Crystal & System & Functional & Remark & Result \\
\hline
a free-standing (001) film of 12 cation layers cut from polar orthorhombic (Pca21) Hf0.5Zr0.5O2 & polar axis c, Hf and Zr in alternate planes, with 1 × (OH⁻ added on the positive face and H⁺ added on the negative face) per 26 Å² cell & r2SCAN+rVV10 & not checked against measurements & interplanar spacing of cation planes 7 and 8, indexed from the surface the polarization points toward 2.527 Å; interplanar spacing of cation planes 8 and 9, indexed from the surface the polarization points toward 2.528 Å; interplanar spacing of cation planes 9 and 10, indexed from the surface the polarization points toward 2.525 Å; interplanar spacing of cation planes 10 and 11, indexed from the surface the polarization points toward 2.542 Å; interplanar spacing of cation planes 11 and 12, indexed from the surface the polarization points toward 2.499 Å \\
a free-standing (101) film of 8 cation layers cut from polar orthorhombic (Pca21) HfO2 & polar axis c, with 3 NH3 taken up on each face per 36 Å² cell & r2SCAN+rVV10 & not checked against measurements; it may have no barrier to the lower form; only metastable & interplanar spacing of cation planes 7 and 8, indexed from the surface the polarization points toward 1.710 Å \\